DFT results

At the MS2 level, SrLaPSe (#160) shows an E_form of -1.88 eV per atom.